formula & space group & case & method & remark & result \\
\hline
Ag$_3$Al(11$\bar{2}$0) surface & #187 & 7.2 Å thick film & DFT-PBEsol & - & near-Fermi-level density of states (DOS, window half-width ≈ 0.2 eV) 0.276 states/eV per atom \\
Mg2IrCuO6 & R3 & Ni substituting for Cu, 1 in 4 & HSEsol & - & net spin magnetic moment per cell 1 μ_B; maximum local spin moment 1.613 μ_B \\
Au$_2$In$_6$Sn(10$\bar{1}$0) surface & #164 & 8.0 Å thick film & SevenNet-0 (machine-learned potential) & - & surface energy per unit area 0.37 J m⁻² \\
AgInS$_2$ (silver indium sulfide) & #31 & (100)-oriented surface, 4.1 Å thick film & BEEF-vdW & - & electron affinity χ 4.16 eV \\
SrAg2Te2 & C2/c & (001) surface, 13.5 Å film & DFT-HSE06 & - & valence band maximum below the vacuum level 4.97 eV \\
Ta$_4$AlSi & #124 & Mo$_\text{Ta}$, 1 of 16 replaced & DFT-r2SCAN & - & a 6.231 Å; c 5.087 Å; avg. dopant–NN distance (5 neighbors) 2.650 Å; change in average atomic volume -0.608 % \\
TaMn2B4 & Immm & (010) surface, 6.2 Å film & DFT-r2SCAN & - & magnetization M 0.60 μB per atom \\
CaIn$_2$Ir$_4$Sn$_4$(001) surface & #121 & 9.6 Å thick film & DFT-r2SCAN & - & surface energy per unit area 1.53 J m⁻² \\
Cu$_2$CdO$_4$ & #88 & - & DFT-HSE06 & - & theoretical width of the largest electronic gap close to E$_F$ 1.758 eV; theoretical electronic gap between occupied and empty levels 1.758 eV \\
MgZnSiO$_4$ & #26 & Vac$_\text{Si}^{×}$, calculated in a cell of 28 atoms & DFT-PBEsol & doubtful: the cell isn't fully relaxed & net spin magnetic moment per cell 2 μ_B; maximum local spin moment 0.451 μ_B \\
V-phase Sc$_2$AlSi$_2$ & - & - & SevenNet-l3i5 (machine-learned potential) & - & second-order elastic constant C$_{44}$ 57.58 GPa; ν$_H$ 0.291; v$_L$ (polycrystal) 6.847 km s⁻¹; polycrystalline transverse sound velocity 3.715 km s⁻¹; Debye characteristic temperature from elastic data 476.7 K \\
MgLa$_7$ & #225 & Vac$_\text{Mg}^{×}$, Mg-rich environment, 32 atoms per supercell & rMS-RPBEl & doubtful: it includes the strain energy of another functional's geometry & E$_{form}$ 1.82 eV \\